{"formula": "(001)Si/SiO₂ structure (model no. 3)", "case": "Si dangling bond (backed by three Si) (charge -1; 0.6 Å into the Si from the interface; nearest its centre are Si at 0.0 Å, Si at 2.4 Å and Si at 2.4 Å) in a stack", "xc": "PBEsol on HSE06 geometries", "remark": "atoms' shifts narrowly missed their lab check; one small model of the interface", "defect-induced initial-state Si 2p binding-energy shift averaged over 2 atoms 3.7 Å from the defect center (lower-valued of 2 site types at that distance) [eV]": -0.41, "initial-state ΔBE(Si 2p) due to the defect (single atom, higher ΔBE of 2 site types 3.7 Å from defect center) [eV]": -0.27, "initial-state Si 2p BE with the defect minus that without it, for one atom 3.9 Å from the defect center [eV]": -0.37, "initial-state O 1s BE with the defect minus that without it, for one atom 3.9 Å from the defect center [eV]": -0.31, "defect-induced Si 2p BE shift without final-state effects (mean of 3 atoms 4.0 Å from the defect center) [eV]": -0.38, "initial-state O 1s BE with the defect minus that without it, for one atom 4.0 Å from the defect center [eV]": -0.28}
{"formula": "amorphous Ga-Zn-O with Ga:Zn = 5:1", "case": "O atom (bonded to 3 Ga; 3.75 Å from the defect) at interstitial H (charge +1; as a hydroxyl; nearest metals Ga at 2.5 Å, Zn at 2.6 Å, Ga at 2.8 Å, Ga at 3.4 Å and Zn at 3.5 Å)", "xc": "r²SCAN", "remark": "such values missed their lab check; a learned potential made the glass; includes a lasting rearrangement of the glass", "NQCC C_Q for ¹⁷O [MHz]": 5.28, "asymmetry ηQ of the quadrupole coupling tensor": 0.43}